DFT results

PET-MAD-S 1.6 (machine-learned potential) predicts that Sc2Rh4CuPtB2 (I4/mmm) (remark: doubtful: the cell and its end members may not have kept one structure) has an enthalpy of mixing ΔH_mix from the P4/mmm end members ScRh₂PtB and ScRh₂CuB of 1.682 meV/atom.